Calculated properties

formula & space group & method & remark & energy relative to the R32 phase [meV per atom] \\
\hline
Ag$_{3}$CuSe$_{2}$ (silver copper selenide) & R$\bar{3}$m & rVV10+SOC & doubtful: it includes the strain energy of another functional's geometry & 114.8 \\